Simulation summary

crystal  space group  system  functional  remark  result
L12 AuCu3(111) surface  -  slab thickness = 8.6 Å  DFT (LDA)  doubtful: it includes the strain energy of another functional's geometry  surface energy γ 1.6 J m-2
HfZrO4 (HZO)  Pc, no. 7  (010) slab, slab thickness = 5.1 Å  DFT-PBE  -  average nearest-neighbor distance 2.010 angstrom; geometric slab thickness excluding atomic radii 4.237 angstrom; smallest interatomic separation 1.955 angstrom
AlAs6In5  P3m1, no. 156  neutral indium vacancy (VIn) (site 5 of 5), 36-atom host supercell  DFT-r2SCAN  -  calculated E_LUMO − E_HOMO 0.000 eV
Al10MoW  P312, no. 149  neutral antisite tungsten on the aluminum sublattice (WAl) (site 5 of 5), 36-atom host supercell  vdW-DF-cx  -  mean density of states in a window of roughly ±0.4 eV centred on E_F 0.263 states/eV per atom
Cu4Ni  C2/m, no. 12  -  DFT (LDA)  -  cell length a 8.207 angstrom; unit-cell parameter b 2.476 angstrom; c lattice constant 6.066 angstrom; calculated density 9.687 g cm⁻³; average nearest-neighbor distance 2.459 angstrom; conventional-cell β 119.5 deg
Ta3W4  R3, no. 146  neutral tungsten vacancy (VW) (site 2 of 2), W-rich environment, 35 atoms per supercell  WC  doubtful: it includes the strain energy of another functional's geometry  defect formation enthalpy ΔH_f 4.2 eV
1T-lithium titanium disulfide  P-3m1, no. 164  -  optB88-vdW  -  mean density of states in a window of roughly ±0.4 eV centred on E_F 0.458 states/eV per atom
CaTe2  Pa-3  P substituting for Te, 1 in 16  DFT-PBEsol  -  net spin magnetisation per cell 0.999 μB; largest single-site spin moment (m_max) 0.216 μB
tetradymite-type Sb2SeTe2  -  nanosheet, 3-layer  DFT (LDA)  -  ionisation energy 4.9 eV
AgCa(100) surface  Cmcm, no. 63  slab thickness = 4.0 Å  DFT (LDA)  -  mean density of states in a window of roughly ±0.2 eV centred on E_F 0.414 states/eV per atom
HfN4Zr3(100) surface  Imm2, no. 44  slab thickness = 6.3 Å  DFT-r2SCAN  -  vacuum work function 3.9 eV
PbSe (lead selenide)  -  film, in (001) orientation,, ~9 Å thick  DFT-PBEsol  -  cell length a 4.311 angstrom; average nearest-neighbor distance 2.960 angstrom; vertical distance between the top and bottom atoms 5.983 angstrom